Sc5Rh6Ga [Immm] by MACE-MPA-0 (machine-learned potential) → E_f -1.0 eV/atom